Simulation summary

| formula | space group | system | functional | remark | result |
|---|---|---|---|---|---|
| reaction 1/4 [Al(N(CH3)2)3]2(g) + Cu(P(CH3)3)Cp(g) → Cu(s) + 1/2 Al(N(CH3)2)2Cp(g) + 1/2 CpH(g) + P(CH3)3(g) + 1/2 CH3NCH2(g) | - | - | r2SCAN+rVV10//rev-vdW-DF2 | this method missed its lab check, putting depositions too far uphill | ΔE_elec of reaction 0.94 eV; Gibbs reaction energy at 200 °C, all gases at 1 bar each -0.09 eV; Gibbs reaction energy at 300 °C, all gases at 1 bar each -0.29 eV; Gibbs reaction energy at 400 °C, all gases at 1 bar each -0.47 eV |
| amorphous oxide with a metal composition of In:Ga:Zn = 1:4:1 | - | O atom (bonded to 2 In and 1 Ga at 1.85 to 2.14 Å), defect-free quenched configuration #5 | r2SCAN with semicore states | such values missed their lab check; a learned potential made the glass; the sign means little, as η is near 1 | oxygen-17 quadrupolar coupling C_Q 5.25 MHz |
| β-Ga2O3 | C2/m | Be on Ga's site next to interstitial Li, charge +1, spin 1/2, on the Ga site with 4 O at a mean 1.84 Å, about Cs symmetry | PBEsol on HSE06 geometries | - | total spin population on the Be atoms 0.00 electrons; total spin population on the Ga atoms -0.01 electrons; total spin population on the Li atoms 0.00 electrons; total spin population on the O atoms 1.02 electrons |
| amorphous oxide with a metal composition of In:Ga:Zn = 2:1:3 | - | O atom (bonded to 1 In and 3 Zn; 2.81 Å from the defect) at interstitial H (charge +1; as a hydroxyl; nearest metals In at 2.4 Å, Zn at 2.4 Å, Zn at 2.5 Å, Zn at 2.6 Å and Zn at 2.7 Å) | r2SCAN | such values missed their lab check; a learned potential made the glass | oxygen-17 quadrupolar coupling C_Q 3.08 MHz; asymmetry parameter η of the electric field gradient tensor 0.70 |
| bare m-HfO2(001) surface | - | N atom (bonded to 2 C and Hf) of intact adsorbed HfCp(NMe2)3, surface coverage 0.95 nm⁻² | r2SCAN+rVV10 | the surface is metastable, as it has a lower form; partly dissociated, with a bond stretched by over 18%; a bond of the surface opens | N–C bond length 1.46 Å; N–Hf bond length 2.12 Å; vertical position with respect to the top non-H surface atom prior to adsorption 3.1 Å |
| hydrogen-free a-SiOC containing 9 at.% carbon (Si42C10O64 cell) | - | reaction Si-C + H2S → Si-SH + H-C of one molecule with one Si-C bond, for one 1.94 Å bond picked to give a low-energy transition state, where C bonded to 4 Si (at 106°, 110° and 114° to the bond) is displaced from Si bonded to 3 O and 1 C | PBE0-D3(BJ) on r2SCAN+rVV10 geometries | not checked against measurements; the glass is a bond-switching model | relative energy ΔE of the reactant complex (free gas + empty glass = 0) -0.54 eV |
| Aurivillius-phase SrBi2Ta2O9 | Cmc21 | C on Sr's site | r2SCAN with HSE06 band edges | the host's gap is unsure | (2+/0) transition level above the valence band 3.27 eV; (2+/0) transition level below the conduction band 0.50 eV |
| the reaction Ir(CH2CHCHCH2)(Cp)* → Ir(CH2CHCCH2)(Cp)* + H* on Ir(211) precovered with 5.5 H per nm² | - | 1.82 nm² cell | RPBE//rev-vdW-DF2 | - | activation energy (Ea) relative to the adsorbed reactant state 0.77 eV; transition-state energy referenced to the vapor-phase reactant -0.42 eV |